Calculated properties

Crystal  Symmetry  System  Functional  Remark  Result
3C-SiC  F-43m  Ta on C's site, charge +1, Ta relaxed off the site, no free-carrier scattering, 1e20 defects/cm³  PBEsol (partly with r2SCAN force constants) + T-matrix and Boltzmann transport  the same calculation in r2SCAN missed its lab check on dopants that give free carriers; from a small supercell, whose images affect the defect strongly  mean phonon-defect scattering rate from the mass change alone (2 THz) 4.6 ns⁻¹; mean phonon-defect scattering rate from the mass change alone (3 THz) 67 ns⁻¹; mean phonon-defect scattering rate from the mass change alone (4 THz) 770 ns⁻¹; mean phonon-defect scattering rate from the mass change alone (6 THz) 120 ns⁻¹; mean phonon-defect scattering rate from the mass change alone (8 THz) 66 ns⁻¹; mean phonon-defect scattering rate from the mass change alone (12 THz) 94 ns⁻¹
zincite (ZnO)  -  La dopant on a Zn site, charge +1, no free-carrier scattering, 1e20 defects/cm³  r2SCAN + T-matrix and Boltzmann transport  this method missed its lab check on dopants that give free carriers  mean phonon-defect scattering rate from the mass change alone (1.5 THz) 2.0 ns⁻¹; mean phonon-defect scattering rate from the mass change alone (2 THz) 13 ns⁻¹; mean phonon-defect scattering rate from the mass change alone (3 THz) 27 ns⁻¹; mean phonon-defect scattering rate from the mass change alone (4 THz) 20 ns⁻¹